DFT results

C10H16Cu3N10Zn in #2 by r2SCAN+rVV10 → G 8.3 GPa, Young's modulus 22.0 GPa, ν 0.33, density 2.15 g/cc, B 18.1 GPa, universal anisotropy 1.5
Tl2CaCl4 in #61 by r2SCAN+rVV10 → mean Bader effective charge QB of Tl 0.75 e, mean Bader effective charge QB of Ca 1.59 e, mean Bader effective charge QB of Cl -0.77 e
La3Zn2Si3 in #63 by DFT-r2SCAN → free-carrier plasma energy without interband screening 2.41 eV, minimum unscreened ħω_p over polarizations 1.91 eV, ħω of the lowest plasmon 13.48 eV, solar-weighted absorptance of an optically thick sample 49 %, fraction of daylight transmitted by a 10-nm-thick film 29 %, width of the hyperbolic region 0.00 eV
CuGa2Al6 in #71 by DFT-r2SCAN → Al 3p orbital occupancy per atom 2.0, Al 3p-band center vs. EF (occupied states) -4.33 eV